Simulation summary

BaNiO3 (P63mc), Ca substituting for Ba, 1 in 6 by r2SCAN → computed widest gap near the Fermi level 1.684 eV, computed gap between filled and empty levels 1.684 eV